[PBEsol] triclinic Cd3STe2 (P1), chlorine on the tellurium site (ClTe) (site 2 of 4), sublattice concentration 1/8: substitutional energy = -0.18 eV
[MACE-MPA-0 (machine-learned potential)] orthorhombic SrMg2In6 intermetallic (Immm): bulk modulus B_0 = 33 GPa